Simulation summary

Compound & Space group & System & Theory & Remark & Surface energy per unit area [J/m^2] \\
\hline
trigonal Ge$_{2}$SiC(11$\bar{2}$0) slab & P3m1, No. 156 & 5.4-Å-thick slab & PBE+D3(BJ) & doubtful: it includes the strain energy of another functional's geometry & 1.07 \\
chalcopyrite MgSiP2 & I-42d & (110) surface, 8.1 Å film & PBEsol & - & 0.88 \\
TiFeB2 & Pmn21 & (100) surface, 9.1 Å film & PET-OMat-S (machine-learned potential) & not the ground state & 2.99 \\
orthorhombic GaAlAs$_{2}$(110) slab & Pmn2$_{1}$, No. 31 & 7.2-Å-thick slab & LDA & doubtful: it includes the strain energy of another functional's geometry & 1.21 \\
rutile germanium dioxide(100) slab & P4$_{2}$/mnm, No. 136 & 13.3-Å-thick slab & PBEsol & - & 1.06 \\
CoNiGe2 & Pmc21 & (010) surface, 17.6 Å film & r²SCAN & - & 2.02 \\
trigonal HgMg$_{3}$S$_{2}$Se$_{2}$(11$\bar{2}$0) slab & P3m1, No. 156 & 8.3-Å-thick slab & r2SCAN+D3(BJ) & doubtful: it includes the strain energy of another functional's geometry & 0.57 \\
BaS & P63/mmc & (11-20) surface, 8.7 Å film & WC & doubtful: it includes the strain energy of another functional's geometry & 0.65 \\